Simulation summary

formula  space group  method  shear modulus [GPa]  Young's modulus [GPa]  Poisson ratio  density [g/cm³]  hydrostatic bulk modulus [GPa]  universal anisotropy index  expt.
Bi₄InS₇  Cm, #8  r²SCAN+rVV10  12.7  34.7  0.36  6.58  40.1  1.4  -
C₉H₄Cl₃IO  P1̄, #2  r²SCAN+rVV10  5.2  13.5  0.30  2.26  10.6  2.9  -
RbMnBi  P4/nmm, #129  r²SCAN+rVV10  12.9  32.6  0.26  5.88  22.6  1.3  -
CuBe2  Fd-3m  r2SCAN  141  320  0.13  5.11  146  0.01  -
ZrSi2-type titanium digermanide  -  r2SCAN  79.8  195  0.22  6.65  114  0.18  TiGe2 (TiSi2 type, Fddd): density = 6.69 g/cm³ (X-ray)
Y₃ScP₄  Cmmm, #65  r2SCAN  64.8  158  0.21  4.12  92.0  0.33  -
Ta3Al2C  P4132  r2SCAN  134  334  0.25  11.5  219  0.07  -
CsFe₂P₅O₁₆  Pc, #7  r²SCAN+U  34.7  84.9  0.22  3.20  49.7  0.27  -
La₄NbN₅  I4, #79  r2SCAN  69.0  174  0.26  7.07  119  0.17  -
C18H12Br5Fe2N6S6  R3  r²SCAN+rVV10  5.5  14.5  0.32  2.31  13.8  1.8  -
Mn₂NiAl₃  P4/mmm, #123  r2SCAN  78.1  187  0.20  5.28  103  1.6  -
La₃CuGeS₇  P6₃, #173  r2SCAN  33.9  86.4  0.28  4.69  64.3  0.10  -